Nb4Rh5As5 [I-4] was studied in r2SCAN+D3(BJ)-ATM, where its calculated max. energy gap near E_F equals 0.990 eV and its calculated occupied-unoccupied gap equals 0.990 eV.

Within hybrid DFT (HSE06), Cs2TeCl4I2 [I4/mmm] is found to have a strong optical absorption onset E_onset at 10 μm⁻¹ of 2.595 eV, a reflectance at 589 nm of 17.65 %, a refractive index at a wavelength of 589 nm of 2.449, an extinction coefficient k at 589 nm of 0.000, a refractive index at a wavelength of 193 nm of 0.950 and an extinction coefficient k at 193 nm of 0.826.

Within DFT (r2SCAN), V_Zn^× in RuZnSn4 [I4/mcm] (cell size N_atoms = 24) is found to have an average outward displacement of the defect's nearest neighbors of -0.043 Å and a greatest distance moved by any host atom of 0.140 Å.

Pt_Pd (9-fold site) in Pd3Te2 [Cmcm] (16.7% Pt-doped) was studied in DFT (PBEsol), where its density of electronic states g(E) within roughly 0.4 eV on either side of the Fermi level equals 0.509 states/eV per atom.

Within HLE16, AlPS4 [C2/m] is found to have a harmonic average of the effective mass of holes over crystal directions of 1.577 m0.

Within DFT (PBEsol), Cd4Se3S [P-43m] (remark: doubtful) is found to have a static dielectric constant of 12.4.

Pt_Mg in MgCN2 [R-3m] (substitution level 1/16) was studied in HISS, where its calculated max. energy gap near E_F equals 3.917 eV and its calculated occupied-unoccupied gap equals 3.917 eV.

The (100) surface of Tl2MnSnTe4 [I-42m] (12.6 Å film) was studied in DFT (r2SCAN) (remark: not the ground state), where its ionization potential (IP) equals 5.42 eV.

The (100) surface of MoNiSi [Pnma] (11.9 Å film) was studied in DFT (PBEsol), where its density of electronic states g(E) within roughly 0.2 eV on either side of the Fermi level equals 0.681 states/eV per atom.

Within DFT (r2SCAN), the (10-10) face of HfZrSn [P-62m] (13.3 Å thick film) is found to have a density of electronic states g(E) within roughly 0.2 eV on either side of the Fermi level of 0.778 states/eV per atom.

KAgReBr5Cl [P1] was studied in MACE-MPA-0 (machine-learned potential), where its V/N equals 35.1 Å³/atom.

Within PBEsol+U, Mg3MnN3 [P-3] is found to have a highest spin moment of any atom of 2.093 μB.